Calculated properties

Q: What does r2SCAN + Boltzmann transport with a constant relaxation time give for Sc₉Ni₅Ge₈ (space group Immm, orthorhombic) (r²SCAN geometry, a < b < c setting) (remark: this method missed its lab check on Hall coefficients for a constant mean free path; a component's sign depends on the scattering that is assumed; may not be converged; so anisotropic that a polycrystal's value can lie far from the mean)?
A: The ordinary weak-field Hall coefficient at 295 K (negative if electron-like) (field along a) is 5.27 ×10⁻¹⁰ m³/C, the ordinary weak-field Hall coefficient at 295 K (negative if electron-like) (field along b) is 0.438 ×10⁻¹⁰ m³/C, the ordinary weak-field Hall coefficient at 295 K (negative if electron-like) (field along c) is -0.121 ×10⁻¹⁰ m³/C and the ordinary weak-field Hall coefficient at 295 K (negative if electron-like) (averaged over directions) is 1.86 ×10⁻¹⁰ m³/C.

Task: estimate the HSE06 + Boltzmann transport with a constant mean free path result for BiRe2O6 (space group C2/c) (r2SCAN structure, axes b < c < a) (remark: the same calculation in r2SCAN missed its lab check; so anisotropic that a polycrystal's value can lie far from the mean).
Answer: ordinary weak-field Hall coefficient at 295 K (negative if electron-like) (averaged over directions) -9.26 ×10⁻¹⁰ m³/C

Task: estimate the r2SCAN with spin–orbit coupling + Boltzmann transport with a constant relaxation time result for TiSnSb (space group Fddd, orthorhombic) (r²SCAN geometry, a < b < c setting) (remark: the same calculation in r2SCAN missed its lab check on Hall coefficients for a constant mean free path; the mean Hall coefficient's sign depends on the scattering that is assumed).
Answer: ordinary weak-field Hall coefficient at 295 K (negative if electron-like) (field along a) -1.44 ×10⁻¹⁰ m³/C, ordinary weak-field Hall coefficient at 295 K (negative if electron-like) (field along b) -9.19 ×10⁻¹⁰ m³/C, ordinary weak-field Hall coefficient at 295 K (negative if electron-like) (field along c) -3.54 ×10⁻¹⁰ m³/C and ordinary weak-field Hall coefficient at 295 K (negative if electron-like) (averaged over directions) -4.72 ×10⁻¹⁰ m³/C

Task: estimate the LAK + Boltzmann transport with a constant mean free path result for ScNiSn (space group P6̄2m, hexagonal) (r2SCAN-relaxed structure) (remark: the same calculation in r2SCAN missed its lab check; so anisotropic that a polycrystal's value can lie far from the mean; numerically unsure, as it hardly conducts in one direction).
Answer: ordinary weak-field Hall coefficient at 295 K (negative if electron-like) (field along a) 1.49 ×10⁻¹⁰ m³/C, ordinary weak-field Hall coefficient at 295 K (negative if electron-like) (field along c) 57.4 ×10⁻¹⁰ m³/C and ordinary weak-field Hall coefficient at 295 K (negative if electron-like) (averaged over directions) 20.1 ×10⁻¹⁰ m³/C